First-principles data

Crystal & Space group & Case & Theory & Result & measured \\
\hline
TaNbMo2S8 & Pm, no. 6 & superlattice period 1 + 1 & r2SCAN+D3(BJ) & density 5.399 g/cm³; mean distance to the nearest neighbour 2.420 Å; lattice constant a 5.658 Å; lattice constant b 3.259 Å; lattice constant c 12.20 Å; β of the conventional cell 99.05 ° & - \\
Ba2Sb & I4/mmm, no. 139 & - & r2SCAN & density 5.035 g/cm³; mean distance to the nearest neighbour 3.576 Å; lattice constant a 5.244 Å; lattice constant c 19.02 Å; mean distance from Sb to its 9 nearest neighbours 3.711 Å & density 5.23 g/cm³ (La2Sb type, X-ray diffraction), a = 5.22, c = 18.46 Å (La2Sb type, X-ray diffraction) \\